Computed values

1. Ba3SiCl2 (space group Immm), S at the Cl position, substituted fraction x = 1/10: r2SCAN+D3(BJ)+SOC computed HOMO-LUMO gap 0.000 eV